First-principles data

stannite Cu₂HgSnTe₄, Ru on the Sn site, 1-in-4 replacement
functional: MACE-MPA-0 (machine-learned potential)
substitutional energy: 1.5 eV

InGa₄Al₃As₈ (Pm), Hg on the Al site (site 1 of 3), 1-in-6 replacement
functional: PET-OMAD-S (machine-learned potential)
substitutional energy: 1.6 eV